Simulation summary

Task: estimate the HSE result for B₂AsP (space group P-4m2).
Answer: onset of strong absorption (10 per μm) 4.269 eV, reflectance at 589 nm 24.46 %, refractive index at 589 nm 2.957, extinction coefficient at 589 nm 0.005, refractive index at 193 nm 4.907 and extinction coefficient at 193 nm 1.961

Task: estimate the GGA-PBEsol result for Zn substituting for Mg in MgPtO3 (space group R3c) (1 in 8).
Answer: onset of strong absorption (10 per μm) 1.860 eV, reflectance at 589 nm 41.33 %, refractive index at 589 nm 4.186, refractive index at 193 nm 1.236 and extinction coefficient at 193 nm 1.077